First-principles data

WC run on Ga2CuGd (Cmmm) finished: theoretical band gap = 0.00 eV
rev-vdW-DF2 run on SnIr3Nb3GeSi2 (Pm) finished: theoretical band gap = 0.00 eV
optB88-vdW run on Cu2MoTi (P4mm) finished: theoretical band gap = 0.00 eV
PBEsol run on YbMn2SbBi (P3m1) (remark: 4f levels left out) finished: theoretical band gap = 0.00 eV
GW (G0W0@PBE) run on cubic SnCsBr3 finished: theoretical band gap = 0.96 eV
PBE run on Mo2Ti2CN3 (Imm2), sheared by +6.75% between the [001] and [100] axes finished: theoretical band gap = 0.00 eV
PBE run on Ni2Fe3 (C2/m), -2.25% [001] uniaxial strain finished: theoretical band gap = 0.00 eV
PBE run on ZnGaInO4 (R3m), (0001)-plane biaxial strain: +2%, cell clamped out of plane finished: theoretical band gap = 0.97 eV [lab value: unstrained ZnGaInO4 (phase not stated): band gap = 3.4 eV]
PBE0@PBE run on CdMgSTe (R3m), under biaxial strain of +1% in the (11-20) plane finished: theoretical band gap = 2.02 eV
PBE run on Pb2Se2VO8Cl (P21), at p = 2 GPa finished: theoretical band gap = 1.26 eV [lab value: Pb2Se2VO8Cl (monoclinic) at ambient pressure: band gap = 2.41 eV]
HSE06@PBE run on BaCa7Zn4S12 (Pm), on the lattice of BaSr7Zn4S12 finished: theoretical band gap = 3.39 eV
r²SCAN run on HfSiO4 (Ima2) finished: theoretical band gap = 5.05 eV [lab value: HfSiO4 (amorphous): band gap = 6.0 eV]